Calculated properties

Task: estimate the PBEsol result for Co₆NbV (No. 187).
Answer: energy of formation -0.2 eV per atom

Task: estimate the r2SCAN result for LaY2RhPd2Al3 (Amm2).
Answer: energy of formation -0.9 eV per atom